Computed values

TaRhAl2 (P4/mmm) was studied in r²SCAN, where its real part of the dielectric function at 633 nm equals 0.80 and its imaginary part of the dielectric constant at a wavelength of 633 nm equals 24.

Ac2MgMnS5 (Cmc21) was studied in r²SCAN, where its calculated minimum direct band gap equals 1.69 eV and its calculated band gap with SOC equals 1.59 eV.

Within r²SCAN+rVV10, DyHCl2 (P63/mmc) is found to have an enthalpy of formation of -2.13 eV/atom.

Within r²SCAN, Y5Pd4Pt (P4/mmm) is found to have an incompressibility of 102 GPa.

Within r²SCAN, AuInS (P21/c) is found to have an average Bader volume of Au of 25.9 Å3, an average Bader volume of In of 19.7 Å3 and an average Bader volume of S of 23.9 Å3.

Within r²SCAN, SrAl (Cmcm) is found to have a density of states at the Fermi level of 0.77 per eV per atom.

Within r²SCAN, Cs6Ti2O7 (P21/c) is found to have an average Bader volume of Cs of 34.9 Å3, an average Bader volume of Ti of 8.4 Å3 and an average Bader volume of O of 18.9 Å3.

LaAu4Sn12 (Im-3) was studied in r²SCAN, where its real part of the dielectric function at 633 nm equals -11 and its imaginary part of the dielectric constant at a wavelength of 633 nm equals 39.

Within r²SCAN, SrCaZn2Si2 (P-3m1) is found to have a n(Zn 3d) per atom summed over filled states of 10, a normalized first moment of the occupied Zn 3d projected density of states about E_F of -7.77 eV, a n(Si 3p) per atom summed over filled states of 4.3 and a normalized first moment of the occupied Si 3p projected density of states about E_F of -2.29 eV.

Y2Mg2Cu3 (C2/m) was studied in r²SCAN, where its unscreened free-carrier plasma energy ħω_p equals 3.04 eV, its lowest bare plasma energy over all polarisations equals 2.50 eV, its ħω of the lowest plasmon equals 12.16 eV, its localised surface plasmon Q factor (−ε_1/ε_2) for 633 nm light equals 0.47, its solar absorptivity of the opaque material equals 37 % and its T_lum (film thickness 10 nm) equals 32 %.

Within r²SCAN+rVV10, Ba2Pd2Al (R-3m) is found to have a partial DOS of Ba 5d states at E_F per eV and Ba atom of 0.60, a partial DOS of Pd 4d states at E_F per eV and Pd atom of 0.13 and a partial DOS of Al 3p states at E_F per eV and Al atom of 0.56.

Ba2BiAt (R-3m) was studied in r²SCAN+SOC, where its valence-band spin splitting Δ_v equals 0.00 meV, its valence-band spin-splitting strength α_v equals 0.00 eV Å, its energy separation of the spin-split conduction bands equals 0.00 meV and its spin-splitting coefficient α_CB equals 0.00 eV Å.